DFT results

Al3P2As (P3m1) / r2SCAN / effective mass of electrons: 0.32 m_0
KTaO3 (Pm-3m), +1.2% biaxial strain in the (001) plane / PBE0@PBE / calculated band gap: 4.52 eV [experiment: unstrained KTaO3 (perovskite, Pm-3m): band gap 3.5 eV (approximate)]